SrTa$_{2}$Sb$_{2}$O$_{11}$ (Cm) by DFT-r2SCAN → formation energy from the elements -2.4 eV atom⁻¹
strontium tin hafnium oxide (Sr$_{3}$SnHf$_{2}$O$_{9}$) (P4/mmm), at a pressure of 1.5 GPa by TPSS → calculated minimum direct energy gap 3.712 eV
H$_{2}$Mn$_{2}$O$_{3}$ (P$\bar{3}$m1) by rev-vdW-DF2+SOC (remark: not the ground state) → maximum site-projected spin moment 4.472 μB, largest single-atom μ$_{orb}$ (magnitude) 0.001 μB
zirconium niobium nitride (ZrNbN) (P4/nmm) by DFT-PBEsol → single-crystal elastic constant C33 399.1 GPa, single-crystal elastic constant C44 96.58 GPa, ν$_{H}$ 0.295, polycrystalline longitudinal elastic wave velocity v$_{l}$ 6.722 km s⁻¹, polycrystalline transverse sound velocity 3.623 km s⁻¹, Θ$_{D}$ (elastic) 498.2 K
yttrium scandium aluminum nitride (Y$_{2}$ScAlN$_{4}$) (C2/m), under uniaxial strain of +2% in the [010] direction by DFT-PBEsol → d$_{max}$ from Y to its first coordination shell 2.386 Å, avg. transverse strain ε$_{T}$ -0.522 %
platinum zinc germanide (Pt$_{2}$ZnGe$_{2}$) (P$\bar{3}$m1), at a pressure of 8 GPa by rVV10 → atomic volume 17 Å³ per atom
Ba2Zn4Si3GeO14 (Pm) by DFT-r2SCAN → atomic volume 14 Å³ per atom
Sr$_{2}$PdGa$_{3}$ intermetallic (Fmmm) by PET-OMat-S (machine-learned potential) → atomic volume 26 Å³ per atom
C$_{2}$H$_{4}$N$_{2}$Se$_{2}$ (P2$_{1}$/c), at a pressure of 0.5 GPa by HSE06+D3 → cell parameter a 4.058 Å, unit-cell edge length b 8.155 Å, unit-cell edge length c 8.324 Å, calculated density 2.684 g cm⁻³, average nearest-neighbour interatomic distance 1.205 Å, distance from hydrogen to the closest atom in its first coordination shell 1.029 Å
Rh4Ir2In2BC (I4/mmm) by WC (remark: doubtful: it includes the strain energy of another functional's geometry) → formation energy from the elements -0.2 eV atom⁻¹
FePt$_{3}$Mg$_{2}$ intermetallic (P4/mmm) by DFT-r2SCAN → average DOS within approximately ±0.2 eV of the Fermi level 0.518 states/eV per atom, degree of spin polarisation around E$_{F}$ -45.96 %, maximum site-projected spin moment 3.464 μB
Sn$_{3}$CoNi$_{12}$ intermetallic (P4/mmm) by SevenNet-0 (machine-learned potential) → G$_{H}$ 53.19 GPa, Hill-averaged Young's modulus 145.6 GPa, single-crystal elastic constant C11 240.8 GPa, single-crystal elastic constant C12 156.4 GPa, single-crystal elastic constant C13 161.8 GPa, single-crystal elastic constant C33 221.6 GPa
Ti$_{5}$Al$_{6}$ intermetallic (Cmmm) by DFT-PBEsol → formation energy from the elements -0.4 eV atom⁻¹
TaNb$_{2}$Cr$_{4}$Mo intermetallic (Pmmm) by optB86b-vdW (remark: doubtful: it includes the strain energy of another functional's geometry) → formation energy from the elements 0.1 eV atom⁻¹
GaSCl (P2$_{1}$/m) by r2SCAN+D3(BJ) → calculated energy gap 3.0 eV
barium zinc fluoride (Ba$_{2}$ZnF$_{6}$) (I4/mmm), -3% equibiaxial strain in (110) by DFT-r2SCAN → ΔE vs. the undeformed cell 8.869 meV/atom, average in-plane stress (σ$_{xx}$ + σ$_{yy}$)/2 (tensile > 0) -2.947 GPa
plutonium ruthenium silicide (PuRu$_{2}$Si$_{2}$) (Fmmm) by PBEsol+SOC (remark: not the ground state) → average DOS within approximately ±0.4 eV of the Fermi level 1.464 states/eV per atom, maximum site-projected spin moment 4.373 μB, largest single-atom μ$_{orb}$ (magnitude) 2.680 μB
lead cadmium zinc selenide (Pb$_{2}$CdZnSe$_{4}$) (Pm) by BLYP (remark: doubtful: it includes the strain energy of another functional's geometry) → formation energy from the elements -0.6 eV atom⁻¹
Nb2MoIr (P4/mmm) by OFR2 → calculated energy gap 0.0 eV
epsilon-FeSi (P213), -3% biaxial strain in the (110) plane by mBJ → onset of the high-absorption region (α ≥ 10/μm) 0.953 eV, reflectivity R(λ = 589 nm) 50.52 %, optical constant n at 589 nm 4.815, extinction coefficient k at 589 nm 2.260, optical constant n at 193 nm 2.848, extinction coefficient k at 193 nm 2.342
W$_{3}$VMn$_{8}$ intermetallic (P3m1), +2.4% equibiaxial strain in (0001) by DFT-r2SCAN → cell parameter a 4.778 Å, unit-cell edge length c 7.485 Å, calculated density 11.69 g cm⁻³, average nearest-neighbour interatomic distance 2.434 Å, distance from manganese to the closest atom in its first coordination shell 2.279 Å, d$_{max}$ from Mn to its first coordination shell 2.778 Å
Cu4CdHgCl8 (Amm2), on the lattice of Cu4CdHgBr8 by ωB97X → calculated minimum direct energy gap 6.793 eV
MoW intermetallic (P4/nmm) by PBEsol+DMFT → largest long-lived d-shell local moment in the paramagnetic state 0.026 μB, largest unscreened (instantaneous) d-shell local moment 1.731 μB, quasiparticle mass enhancement 1.052
GaSbSeTe2 (C2) by DFT-PBEsol → average Ga-site bond length (4 nearest neighbors) 2.683 Å